DFT results

CdHgZnS3 (space group P21), (100) surface, 12.0 Å film
functional: r2SCAN+D3(BJ)
surface energy σ: 0.5 J/m²

VAu (space group P21/m), (010) surface, 6.9 Å film
functional: r2SCAN
surface energy σ: 1.5 J/m²

HfSrP2(11-20) (space group #160), 7.6 Å thick film
functional: LDA
remark: doubtful: it includes the strain energy of another functional's geometry
surface energy σ: 1.1 J/m²

Sn6Au3NiPd2(110) (space group #12), 8.1 Å thick film
functional: HSE06
remark: doubtful: it includes the strain energy of another functional's geometry
surface energy σ: 0.9 J/m²